Simulation summary

We ran r²SCAN on tetragonal Pd9Sn2Te (space group P4/mmm) and found that its density of electronic states at εF is 0.39 per eV per atom.
When hexagonal CaAu4Zn6 (space group P-6m2) is calculated with r²SCAN, the density of electronic states at εF is 0.34 per eV per atom.
We ran r²SCAN on Sc8Ni2In (space group C2/m) and found that its density of electronic states at εF is 0.74 per eV per atom.
We ran r²SCAN on Sc4Zn3Ge (space group R-3m) and found that its density of electronic states at εF is 0.71 per eV per atom.
When monoclinic La3Ni2In4 (space group C2/m) is calculated with r²SCAN, the density of electronic states at εF is 0.43 per eV per atom.
We ran r2SCAN+U on orthorhombic Ni(O2)F (space group C2221) and found that its density of electronic states at εF is 0.12 per eV per atom.
We ran r²SCAN on LiCa2Pt4Si3 (space group P-4m2) and found that its density of electronic states at εF is 0.50 per eV per atom.
When tetragonal LuFe2B2 (space group I4/mmm) is calculated with r²SCAN, the density of electronic states at εF is 0.31 per eV per atom.
We ran r²SCAN on monoclinic PdAg2Ga8 (space group C2/m) and found that its density of electronic states at εF is 0.33 per eV per atom.
When Ni3ZnC (space group Pm-3m) is calculated with r²SCAN, the density of electronic states at εF is 0.89 per eV per atom.
We ran r²SCAN on hexagonal PrPt4B (space group P6/mmm) and found that its density of electronic states at εF is 0.28 per eV per atom.
We ran r²SCAN on tetragonal Ti3WMn2 (space group P4/mmm) and found that its density of electronic states at εF is 1.06 per eV per atom.
We ran r2SCAN+rVV10 on tetragonal InSn2Se4 (space group I-42d) and found that its density of electronic states at εF is 0.25 per eV per atom.
We ran r²SCAN on trigonal Sc2Ir3Ga (space group P-3m1) and found that its density of electronic states at εF is 0.040 per eV per atom.
We ran r²SCAN on ErRuGe (space group Pnma) and found that its density of electronic states at εF is 0.75 per eV per atom.
When monoclinic Ca3Cu2In3 (space group C2/m) is calculated with r²SCAN, the density of electronic states at εF is 0.49 per eV per atom.
We ran r²SCAN on La2RhIn (space group Cmcm) and found that its density of electronic states at εF is 0.70 per eV per atom.
When Sr2AgAuBi2 (space group P3m1) is calculated with r2SCAN+rVV10, the density of electronic states at εF is 0.033 per eV per atom.
We ran r²SCAN on orthorhombic SrCu2Ga2Al (space group Cmcm) and found that its density of electronic states at εF is 0.20 per eV per atom.
When antiperovskite Sc3InC (space group Pm-3m) is calculated with r²SCAN, the density of electronic states at εF is 0.068 per eV per atom.
We ran r²SCAN on HfMnAl (space group Imma) and found that its density of electronic states at εF is 0.72 per eV per atom.
When Ca6Tc2N6H (space group R-3) is calculated with r²SCAN, the density of electronic states at εF is 0.39 per eV per atom.
When Mg4NiAg3 (space group P4/mmm) is calculated with r²SCAN, the density of electronic states at εF is 0.35 per eV per atom.
We ran r²SCAN on orthorhombic PdCu14Zn (space group Amm2) and found that its density of electronic states at εF is 0.26 per eV per atom.
We ran r2SCAN+rVV10 on TlAg5Te4 (space group Immm) and found that its density of electronic states at εF is 0.34 per eV per atom.
We ran r²SCAN on tetragonal Ti2CoNiIr2Al2 (space group P-4m2) and found that its density of electronic states at εF is 0.45 per eV per atom.
We ran r²SCAN on rhombohedral Na6HgF12 (space group R-3) and found that its density of electronic states at εF is 0.50 per eV per atom.
When orthorhombic Y3WB7 (space group Cmcm) is calculated with r²SCAN, the density of electronic states at εF is 0.12 per eV per atom.
When monoclinic Ba3HfP3 (space group P21/c) is calculated with r2SCAN+rVV10, the density of electronic states at εF is 0.26 per eV per atom.
When monoclinic Ca3Pt4Si2 (space group C2/m) is calculated with r²SCAN, the density of electronic states at εF is 0.49 per eV per atom.
When monoclinic HfZr2Ni2Pd2Sb4 (space group Pm) is calculated with r²SCAN, the density of electronic states at εF is 0.27 per eV per atom.
We ran r²SCAN on orthorhombic La11Ir4In9 (space group Cmmm) and found that its density of electronic states at εF is 0.67 per eV per atom.